Calculated properties

Crystal & Space group & System & Method & Surface energy γ [J/m^2] \\
\hline
(520)-oriented PdSrSi surface & P2_13, cubic & - & r²SCAN & 1.09 \\
(100)-oriented NaSiSe2 surface & P-1, triclinic & - & r2SCAN+rVV10 & 0.27 \\
(11-23)-oriented HfGeSe3 surface & R-3, rhombohedral & - & r2SCAN+rVV10 & 0.37 \\
(11-20)-oriented wurtzite AlP surface & P6_3mc, hexagonal & - & r²SCAN & 0.94 \\
(111)-oriented K2SH2Se surface & Pm, monoclinic & - & r2SCAN+rVV10 & 0.25 \\
(010)-oriented Pd16B3 surface & C2/c, monoclinic & - & r²SCAN & 1.59 \\
(20-21)-oriented WC-type ZrS surface & P-6m2, hexagonal & - & r2SCAN+rVV10 & 1.98 \\
(20-1)-oriented Al3Co4Y4Lu surface & Pm, monoclinic & - & r²SCAN & 1.35 \\
(100)-oriented TiAlLaSrO6 surface & Pmmm, orthorhombic & - & r²SCAN & 1.45 \\
Rh5CuIn6 & P-3m1 & (01-14) surface & r2SCAN+rVV10 & 1.42 \\
(111)-oriented NbZr3O surface & Pm-3m, cubic & - & r²SCAN & 1.94 \\
(001)-oriented AgSbO3 surface & Cmce, orthorhombic & - & r²SCAN & 0.35 \\